Simulation summary

| formula | symmetry | system | functional | remark | result |
|---|---|---|---|---|---|
| SiMe3(OEt) adsorbed on Si(100)-(2×1), with one Cl on each dimer atom | - | coverage 0.85 per nm², intact | r²SCAN+rVV10 | - | shortest non-bonded adsorbate O to surface Cl distance 3.18 angstrom |
| gas-phase dissociative electron attachment e⁻ + RhMeF2 → RhF2 + CH3⁻ | - | - | CCSD(T)//ωB97X-D3(BJ) | not checked against measurements | 0 K thermochemical threshold energy 1.85 eV |
| CH3CHCHC(a) → CH2CHCHC(a) + H(a) on the Al-terminated (110) face of Al3Ti | - | - | harmonic transition-state theory on RPBE//rev-vdW-DF2 | - | log10(k_1/s⁻¹), forward step, T = 200 °C 0.2; log10(k_1/s⁻¹), forward step, T = 300 °C 2.4; log10(k_1/s⁻¹), forward step, T = 400 °C 3.9; common logarithm of the rate constant of the back reaction in s⁻¹ per site, at 300 °C and unit coverages 6.4 |
| CCH2CH2CH(O)CHC* → CCH2CHCH(O)CHC* + H* on Ru(0001) | - | - | harmonic transition-state theory on RPBE//rev-vdW-DF2 | - | log10(k_1/s⁻¹), forward step, T = 200 °C 3.0; log10(k_1/s⁻¹), forward step, T = 300 °C 4.9; log10(k_1/s⁻¹), forward step, T = 400 °C 6.2; common logarithm of the rate constant of the back reaction in s⁻¹ per site, at 300 °C and unit coverages 7.3 |
| one F atom replacing one O atom in amorphous In-Ga-Zn oxide (In:Ga:Zn atomic ratio 3:2:1) | - | where the host O had one 2.00 Å bond to Ga and three bonds to In of 2.15, 2.17 and 2.23 Å | r²SCAN | a learned potential made the glass; not checked against measurements; one site in one model | V_O filling energy per ½F2 (charge 0 vacant, +1 occupied, ε_F at the CBM, negative if energy is released) -5.19 eV; V_O filling energy per ½F2 (charge +2 vacant, +1 occupied, ε_F at the CBM, negative if energy is released) -4.00 eV |
| wurtzite-structure AlN containing 16.7 at.% magnesium and 16.7 at.% zirconium relative to total cations | - | (0001) film, -2% epitaxial strain, one Al32Mg8Zr8N48 SQS supercell | LDA | not checked against measurements | c-axis longitudinal acoustic velocity with piezoelectric stiffening 8.90 km/s |
| Hf-Pt-Al compound HfPtAl | P-62m | geometry optimized at the r²SCAN level | PBEsol | - | Sharvin conductance per unit area through the (0001) plane 0.673 ×10¹⁵ S/m²; Sharvin conductance per unit area through the (10-10) plane 0.334 ×10¹⁵ S/m²; Sharvin conductance per unit area through the (11-20) plane 0.331 ×10¹⁵ S/m²; Sharvin conductance per unit area through the (10-11) plane 0.607 ×10¹⁵ S/m² |
| hydroxylated m-ZrO2(-111) with 4.5 bridging OH/nm² | - | reaction O-H* + Hf(NMe2)4 → O-Hf(NMe2)3* + HNMe2 (Hf(NMe2)4 = tetrakis(dimethylamido)hafnium) at a full inhibitor layer of bis(dimethylamino)dimethylsilane (bound by SiMe2(NMe2)2 + H* → SiC4H12N* + C2H7N; 2.3 per nm²), A = 1.33 nm², P = 10 Pa | transition-state theory on optB88-vdW//r²SCAN+rVV10 | not checked against measurements; from a constrained structure, not a true saddle; the final products' energy is unknown; the reference layer relaxed to a lower form; with estimated vibrations | common logarithm of the net per-site reaction rate in s⁻¹ at 150 °C, competition from other reactions ignored -66.4; common logarithm of the net per-site reaction rate in s⁻¹ at 250 °C, competition from other reactions ignored -55.2; common logarithm of the net per-site reaction rate in s⁻¹ at 350 °C, competition from other reactions ignored -47.7 |
| bare Si0.5Ge0.5(100), with buckled dimers (p(2×2)) | - | etch step (*Ge)2(*SiBr)GeBr → (*Ge)2GeBr2 + *Si (Br moving from its neighbour; once the site has reacted with 1 Br2), 1.22 nm² cell | RPBE//r²SCAN+rVV10 | r2SCAN+rVV10 missed its lab check on barriers; a higher saddle may lie on the way; one random arrangement of the alloy; other bonds change too; the saddle covers only a later part of the step | forward activation energy 0.51 eV |
| native molybdenum oxide, modeled as amorphous MoO3 with 4.1 OH groups per nm², compared with amorphous SiO2 with 4.1 OH groups per nm² | - | initial uptake of HfI4 with no inhibitor, precursor supplied at 10 Pa | transition-state theory on r²SCAN+rVV10 (no better than guessing on published processes) | this method missed its lab check on sticking probabilities; first steps on ideal surfaces, not a film's selectivity; one patch of a glass that a learned potential made; the reference surface relaxed to a lower form; the slab has a lower form; this approach missed its lab check on selectivity | log10 of the uptake rate on oxidised Mo over that on SiO2 at 150 °C 0.0; log10 of the uptake rate on oxidised Mo over that on SiO2 at 250 °C 0.0; log10 of the uptake rate on oxidised Mo over that on SiO2 at 350 °C 0.0 |
| N at a subsurface interstitial site of the Al/Sc-terminated Al3Sc(111) surface | - | 1.1 N atoms/nm², lowest-energy site within 2.15 Å below the surface | r²SCAN+rVV10 on rescaled rev-vdW-DF2 geometries | the same calculation in rev-vdW-DF2 missed its lab check on pure metals | absorption energy of N relative to NH3(g) − 3/2 H2(g) (negative = exothermic) -0.39 eV; energy with respect to surface-adsorbed N -0.03 eV |
| fivefold site of GaF3(01-12) | - | reaction Ga* + F* + SiCl4(g) → GaCl* + SiFCl3(g) at a top Ga atom (originally bonded to 5 F), periodic surface cell, 2.01 nm² in area | rev-vdW-DF2//r²SCAN+rVV10 | not checked against measurements; a state may be metastable | ΔE of ligand uptake -0.55 eV |
| complexation equilibrium [Ni(H2O)6]²⁺ + C6H5O3⁻ ⇌ [Ni(C6H5O3)(H2O)4]⁺ + 2 H2O in water | - | ligand, in any protonation state: maltolate | ωB97M-V/C-PCM//B3LYP-D4 with no outer waters | the same calculation in ωB97M-V/SMD missed its lab check | log10 K_assoc at T = 25 °C 21.5 |
| the gas-phase ligand exchange ScCp3 + Al(CH3)3 → Sc(CH3)Cp2 + Al(CH3)2Cp | - | - | r²SCAN-D4//ωB97X-D3(BJ) | not checked against measurements | enthalpy of the singlet transition state for step 1 of 2 relative to the separated reactants at 298 K -6.1 kJ mol⁻¹ |
| Rb interstitial in carbon-doped oxide (SiCOH) with CH3:Si = 2:3 | - | +1 charge state, average over supercells | HSE06 on r²SCAN geometries | not checked against measurements; the glass is a bond-switching model | effective migration barrier over 10 Å, measured from the lowest site 0.86 eV |
| RhF adsorbed on Si-terminated MnP-type RhSi(011) (axes b < a < c) | - | - | rev-vdW-DF2 | a bond is so stretched that an adsorbate may be little more than its pieces | nearest-neighbour Rh_ads–Si_surf distance 2.20 angstrom; nearest-neighbor distance from adsorbate Rh to surface Rh 2.71 angstrom; nearest-neighbour F_ads–Si_surf distance 1.67 angstrom |
| one Bi atom on free-standing monolayer h-BN with a single B vacancy whose 3 rim atoms are replaced by O | - | - | HSE06+rVV10 on r²SCAN+rVV10 geometries | the same calculation in r2SCAN+rVV10 missed its lab check | E_b at the lowest-energy site, relative to the free atom (positive = bound) 0.20 eV; saddle-point energy for permeation relative to the free atom 5.90 eV; relative energy of the deepest site (zero: adatom on pristine sheet) -0.02 eV; energy difference between the penetration transition state and an adatom on the pristine sheet, positive if the transition state is higher 6.09 eV |
| amorphous InGaZnO4 quenched at 270 K/ps | - | 24 Ga atoms, quenched structure 3, no defects | r²SCAN | not checked against measurements; a learned potential made the glass | Ga 1s XPS binding energy shift from the all-Ga average (initial-state approximation, mean of the 18 sites coordinated to 4 O) 0.04 eV; Ga 1s XPS binding energy shift from the all-Ga average (initial-state approximation, mean of the 6 sites coordinated to 5 O) -0.11 eV |
| amorphous Al2O3 on amorphous InGaZnO4 | - | O atom (bonded to 1 Ga at 1.97 Å, 1 Zn at 2.09 Å and 2 In at 2.11 to 2.45 Å; 1.2 Å from the defect's centre; 6.8 Å into the amorphous InGaZnO4 from the interface) at an O vacancy (charge +2; 6.4 Å into the amorphous InGaZnO4 from the interface) in a stack | PBEsol ΔSCF on HSE06 geometries | atoms' shifts narrowly missed their lab check; one small model of the interface; includes a wider rearrangement of the stack; atoms move off their sites; the defect has rebonded away from its first site | O 1s core-level shift (CLS) referenced to the same atom in the defect-free cell 1.04 eV; O 1s initial-state shift referenced to the same atom without the defect 1.24 eV; final-state (screening) contribution to the O 1s binding energy shift relative to the same atom in the defect-free structure -0.20 eV |
| breakup of the free ZrI⁺ molecular ion into atomic zirconium and I⁺ | - | - | ωB97M-V//ωB97X-D3(BJ) | not checked against measurements; includes a large, rough spin-orbit shift; an atom's spin-orbit lowering may be too small | dissociation energy at 0 K 6.98 eV |
| amorphous SiO2 with one OH group to six Si (modelled as Si36O75H6) | - | one NH3 molecule, at one cell's bottleneck, centred 0.6 Å from the nearest atom of the undisturbed glass, closest contact H to O 2.01 Å | transition-state theory on r²SCAN+rVV10 | not checked against measurements; the glass is a bond-switching model; may hold only below about 10^-1 Pa; what the saddle joins is unconfirmed; the barrier is only a lower bound for its path; a lower path may be missing; uncertain by an order of magnitude or more; a real film may be far more permeable | log10 permeability coefficient (mol m⁻¹ s⁻¹ Pa⁻¹) for that cell at 25 °C, dilute gas -26.1 |
| beta-SiC | - | carbon-site fluorine, q = +3, defect density 1×10²⁰ cm⁻³, without phonon-carrier scattering | HSE06 (partly with r²SCAN force constants) + T-matrix and Boltzmann transport | the same calculation in r2SCAN missed its lab check on dopants that give free carriers; the defect's scattering is probably a little low; rough, as a distortion around the defect is nearly unstable | lattice thermal conductivity reduction at room temperature 58 %; increase in inverse thermal conductivity at room temperature 2.6 m K/kW |
| gaseous Ta(vinyl)F4 | - | name: tetrafluoro(vinyl)tantalum | ωB97X-D3(BJ) | - | maximum F-Ta-F angle 177 ° |
| aminated monoclinic HfO2(001) (bridging NH2: 3.8 nm⁻², bridging OH: 3.8 nm⁻²) | - | surface N atom (bonded to H and 2 Hf, and to Hf of the adsorbate; 0.1 Å below the adsorbate-free surface's top heavy atom) beside the adsorbed product of the step N-H* + HfCl4 → N-HfCl3* + HCl, surface concentration Γ = 0.95 nm⁻² | r²SCAN on r²SCAN+rVV10 geometries | the surface is metastable, as it has a lower form; the product may have lower forms | ground-state q_Bader(N) -1.55 e; Q_Bader of N (final state, incl. core-hole charge) -1.33 e |